First-principles data

| Crystal | Space group | System | Method | d_max from Ge to its first coordination shell [angstrom] | Average transverse strain [%] |
|---|---|---|---|---|---|
| Ge5SiN8 | Pm | -2% uniaxial strain along [001] | PBE | 1.878 | 0.583 |